Simulation summary

Cu₂KLuSb₂ in P3̄m1, no. 164 was studied in r²SCAN+rVV10, where its volume equals 25 Å³/atom.